DFT results

compound; system; method; remark; 0/-1 trap level above the valence band edge of 4H-SiC [eV]; ε(0/-1) relative to the conduction band minimum of 4H-SiC, measured downward [eV]; ε(0/-1) − E_VBM, a-SiO2 [eV]; trap depth below the conduction band of amorphous SiO2, 0/-1 transition [eV]
O interstitial near the SiO2/4H-SiC(11-20) interface; 3.5 Å past interface 1 into the amorphous SiO2, for q = +1 bound to 1 O + 1 Si, for q = -2 bound to 2 Si; HSE; "one site in one model; a metastable level; the defect moves or rebonds away from this site; not converged with the cell's size; this method missed its lab check"; 1.66; 1.47; 3.99; 3.48